[LAK on r2SCAN geometries] amorphous indium gallium oxide with an atomic In:Ga ratio of 2:1, In atom (bonded to 6 O; 2.68 Å from the defect) at interstitial H (charge -1; as a hydroxyl; nearest metals In at 2.5 Å, In at 2.7 Å, In at 2.7 Å, In at 2.7 Å and In at 2.8 Å) (remark: such values missed their lab check, which had only other elements; a learned potential made the glass; metals trap two of the electrons, and in HSE06 such forms are almost never as stable as charge +1; includes a lasting rearrangement of the glass): ¹¹⁵In C_Q = 196 MHz